Calculated properties

formula & system & theory & remark & result \\
\hline
an isolated pair of neutral Br and Ir atoms & lowest electronic state found, head-on collision, by centre-of-mass energy & scalar-relativistic LDA & not checked against measurements; lacks spin-orbit coupling, which matters here & minimum interatomic separation R$_{min}$ in a collision at 1 eV 1.730 Å; minimum interatomic separation R$_{min}$ in a collision at 3 eV 1.679 Å; minimum interatomic separation R$_{min}$ in a collision at 10 eV 1.560 Å; minimum interatomic separation R$_{min}$ in a collision at 30 eV 1.388 Å; minimum interatomic separation R$_{min}$ in a collision at 100 eV 1.154 Å \\
an isolated pair of neutral Cu and Lu atoms & lowest electronic state found, head-on collision, by centre-of-mass energy & scalar-relativistic PBE0 & not checked against measurements & minimum interatomic separation R$_{min}$ in a collision at 1 eV 1.897 Å; minimum interatomic separation R$_{min}$ in a collision at 3 eV 1.774 Å; minimum interatomic separation R$_{min}$ in a collision at 10 eV 1.547 Å; minimum interatomic separation R$_{min}$ in a collision at 30 eV 1.317 Å; minimum interatomic separation R$_{min}$ in a collision at 100 eV 1.068 Å; minimum interatomic separation R$_{min}$ in a collision at 300 eV 0.851 Å \\
free pair of neutral strontium and cesium atoms & lowest electronic state found, head-on collision, by centre-of-mass energy & scalar-relativistic r2SCAN & not checked against measurements & minimum interatomic separation R$_{min}$ in a collision at 1000 eV 0.705 Å; minimum interatomic separation R$_{min}$ in a collision at 3000 eV 0.4979 Å \\
free pair of neutral vanadium and germanium atoms & lowest electronic state found, head-on collision, by centre-of-mass energy & scalar-relativistic Hartree-Fock & not checked against measurements & minimum interatomic separation R$_{min}$ in a collision at 1000 eV 0.533 Å; minimum interatomic separation R$_{min}$ in a collision at 3000 eV 0.3743 Å \\
free pair of neutral argon and chromium atoms & lowest electronic state found, head-on collision, by centre-of-mass energy & scalar-relativistic ωB97M-V & not checked against measurements & minimum interatomic separation R$_{min}$ in a collision at 1 eV 2.178 Å; minimum interatomic separation R$_{min}$ in a collision at 3 eV 1.845 Å; minimum interatomic separation R$_{min}$ in a collision at 10 eV 1.531 Å; minimum interatomic separation R$_{min}$ in a collision at 30 eV 1.243 Å; minimum interatomic separation R$_{min}$ in a collision at 100 eV 0.933 Å; minimum interatomic separation R$_{min}$ in a collision at 300 eV 0.705 Å \\
an isolated pair of neutral Ne and Ag atoms & lowest electronic state found, head-on collision, by centre-of-mass energy & scalar-relativistic r2SCAN & not checked against measurements & minimum interatomic separation R$_{min}$ in a collision at 1 eV 2.003 Å; minimum interatomic separation R$_{min}$ in a collision at 3 eV 1.736 Å; minimum interatomic separation R$_{min}$ in a collision at 10 eV 1.459 Å; minimum interatomic separation R$_{min}$ in a collision at 30 eV 1.217 Å; minimum interatomic separation R$_{min}$ in a collision at 100 eV 0.944 Å; minimum interatomic separation R$_{min}$ in a collision at 300 eV 0.705 Å \\
an isolated pair of neutral K and Pb atoms & lowest electronic state found, head-on collision, by centre-of-mass energy & scalar-relativistic MP2 & not checked against measurements; lacks spin-orbit coupling, which matters here & minimum interatomic separation R$_{min}$ in a collision at 1 eV 2.348 Å; minimum interatomic separation R$_{min}$ in a collision at 3 eV 2.153 Å; minimum interatomic separation R$_{min}$ in a collision at 10 eV 1.822 Å; minimum interatomic separation R$_{min}$ in a collision at 30 eV 1.503 Å; minimum interatomic separation R$_{min}$ in a collision at 100 eV 1.167 Å \\
free pair of neutral fluorine and mercury atoms & lowest electronic state found, head-on collision, by centre-of-mass energy & scalar-relativistic r2SCAN & not checked against measurements & minimum interatomic separation R$_{min}$ in a collision at 1 eV 1.626 Å; minimum interatomic separation R$_{min}$ in a collision at 3 eV 1.543 Å; minimum interatomic separation R$_{min}$ in a collision at 10 eV 1.389 Å; minimum interatomic separation R$_{min}$ in a collision at 30 eV 1.200 Å; minimum interatomic separation R$_{min}$ in a collision at 100 eV 0.957 Å; minimum interatomic separation R$_{min}$ in a collision at 300 eV 0.732 Å \\
an isolated pair of neutral Ba and Bi atoms & lowest electronic state found, head-on collision, by centre-of-mass energy & scalar-relativistic CCSD(T) & not checked against measurements; lacks spin-orbit coupling, which matters here & minimum interatomic separation R$_{min}$ in a collision at 1 eV 2.461 Å; minimum interatomic separation R$_{min}$ in a collision at 3 eV 2.295 Å; minimum interatomic separation R$_{min}$ in a collision at 10 eV 2.022 Å; minimum interatomic separation R$_{min}$ in a collision at 30 eV 1.715 Å; minimum interatomic separation R$_{min}$ in a collision at 100 eV 1.368 Å \\
free pair of neutral chromium and ruthenium atoms & lowest electronic state found, head-on collision, by centre-of-mass energy & scalar-relativistic ωB97M-V & not checked against measurements & minimum interatomic separation R$_{min}$ in a collision at 1 eV 1.594 Å; minimum interatomic separation R$_{min}$ in a collision at 3 eV 1.515 Å; minimum interatomic separation R$_{min}$ in a collision at 10 eV 1.378 Å; minimum interatomic separation R$_{min}$ in a collision at 30 eV 1.215 Å; minimum interatomic separation R$_{min}$ in a collision at 100 eV 0.998 Å; minimum interatomic separation R$_{min}$ in a collision at 300 eV 0.797 Å \\
free pair of neutral lithium and silver atoms & lowest electronic state found, head-on collision, by centre-of-mass energy & scalar-relativistic CCSD(T) & not checked against measurements & minimum interatomic separation R$_{min}$ in a collision at 1000 eV 0.3254 Å; minimum interatomic separation R$_{min}$ in a collision at 3000 eV 0.1927 Å \\
an isolated pair of neutral Cl and Hf atoms & lowest electronic state found, head-on collision, by centre-of-mass energy & scalar-relativistic CCSD(T) & not checked against measurements; lacks spin-orbit coupling, which matters here & minimum interatomic separation R$_{min}$ in a collision at 1 eV 1.729 Å; minimum interatomic separation R$_{min}$ in a collision at 3 eV 1.673 Å; minimum interatomic separation R$_{min}$ in a collision at 10 eV 1.537 Å; minimum interatomic separation R$_{min}$ in a collision at 30 eV 1.334 Å; minimum interatomic separation R$_{min}$ in a collision at 100 eV 1.060 Å \\